[PBEsol + spin-orbit coupling] Ta3W intermetallic (space group Immm): superconducting temperature at other mu star (0.10) = 2.2 K, superconducting temperature at other mu star (0.16) = 0.71 K
[r2SCAN] Mg3Ni2Al intermetallic (space group Fd-3m): superconducting temperature at other mu star (0.10) = 0.00 K, superconducting temperature at other mu star (0.16) = 0.00 K
[r2SCAN] FeAl6 (space group Cmcm): superconducting temperature at other mu star (0.10) = 1.7 K, superconducting temperature at other mu star (0.16) = 0.35 K
[r2SCAN] Ta8W intermetallic (space group I4/mmm): superconducting temperature at other mu star (0.10) = 7.2 K, superconducting temperature at other mu star (0.16) = 4.2 K
[r2SCAN] GaV2C MAX phase: superconducting temperature at other mu star (0.10) = 0.27 K, superconducting temperature at other mu star (0.16) = 0.00 K
[PBEsol + spin-orbit coupling] Hf6GaBi2 intermetallic (space group P-62m): superconducting temperature at other mu star (0.10) = 0.00 K, superconducting temperature at other mu star (0.16) = 0.00 K
[r2SCAN] titanium aluminum nitride (Ti2AlN) (space group R3m): superconducting temperature at other mu star (0.10) = 0.00 K, superconducting temperature at other mu star (0.16) = 0.00 K
[r2SCAN] Ca2YAg3 intermetallic (space group P4/mmm): superconducting temperature at other mu star (0.10) = 0.20 K, superconducting temperature at other mu star (0.16) = 0.00 K
[r2SCAN] scandium ruthenium germanide (Sc4Ru7Ge6) (space group Im-3m): superconducting temperature at other mu star (0.10) = 0.47 K, superconducting temperature at other mu star (0.16) = 0.00 K
[r2SCAN] titanium antimonide (TiSb2) (space group I4/mcm): superconducting temperature at other mu star (0.10) = 0.00 K, superconducting temperature at other mu star (0.16) = 0.00 K
[PBEsol + spin-orbit coupling] YSn2 (space group Cmcm): superconducting temperature at other mu star (0.10) = 0.63 K, superconducting temperature at other mu star (0.16) = 0.00 K
[r2SCAN] Zr2Zn3Ga3 intermetallic (space group Pmmm): superconducting temperature at other mu star (0.10) = 0.00 K, superconducting temperature at other mu star (0.16) = 0.00 K